BEEF-vdW predicts that a Hf_Cd center in wurtz-stannite CdAg2SiS4 (1-in-4 replacement) (remark: doubtful: it includes the strain energy of another functional's geometry) has a ΔE_sub of 0.66 eV. OFR2 predicts that a W_Si center in Bi2Si3O9 (P63/m) (1-in-6 replacement) (remark: doubtful: it includes the strain energy of another functional's geometry) has a ΔE_sub of 4.71 eV. HSE06 gives a W_Zr center (site 1 of 2) in NbZr2Hf2N5 (C2) (1-in-6 replacement) a ΔE_sub of 3.76 eV. LDA gives a Sn_Ta center in M'-type yttrium tantalate (1-in-4 replacement) (remark: doubtful: it includes the strain energy of another functional's geometry) a ΔE_sub of 7.43 eV. SevenNet-0 (machine-learned potential) gives a N_S center (next to 3 Cu and 1 Ge) in copper germanium sulfide (Imm2) (1-in-15 replacement) a ΔE_sub of 1.60 eV. rVV10 gives a Bi_Hf center (site 2 of 3) in ZrHf3S5Se3 (P3m1) (1-in-9 replacement) a ΔE_sub of 4.51 eV. vdW-DF3-opt1 predicts that an As_Pb center in Sc3BPb (R-3m) (1-in-7 replacement) has a ΔE_sub of -0.46 eV. r2SCAN predicts that a Pd_Cu center in stannite copper zinc germanium selenide (I-42m) (1-in-8 replacement) has a ΔE_sub of 0.80 eV. r2SCAN+rVV10 predicts that a Ga_Al center (site 1 of 3) in Al3Ag5 (R3m) (1-in-12 replacement) has a ΔE_sub of 0.13 eV. PET-OMat-S (machine-learned potential) gives Al substituting for Ga in Ga2Te5 (I4/m) (1 in 16) a ΔE_sub of -0.29 eV. vdW-DF2 gives an In_Hg center (site 3 of 5) in ZnHg5Te6 (P3m1) (1-in-15 replacement) (remark: doubtful: it includes the strain energy of another functional's geometry) a ΔE_sub of -0.78 eV. r2SCAN gives Sb substituting for Se (site 3 of 3) in BaSe3 (Pc) (1 in 24) (remark: doubtful) a ΔE_sub of 1.02 eV. PET-MAD-S 1.6+D3(BJ) (machine-learned potential) gives a Pb_Ga center in GaAl3Sb3As (R3m) (1-in-4 replacement) a ΔE_sub of 1.02 eV. SevenNet-l3i5 (machine-learned potential) predicts that a S_O center in AuBaO2 (P63/mmc) (1-in-16 replacement) has a ΔE_sub of 1.48 eV. r2SCAN predicts that Ti substituting for Co in D019 WCo3 (P63/mmc) (1 in 18) (remark: doubtful: it includes the strain energy of another functional's geometry) has a ΔE_sub of 0.44 eV. HSE06 gives a C_N center in InZr3N2 (P63/mmc) (1-in-12 replacement) a ΔE_sub of 1.35 eV.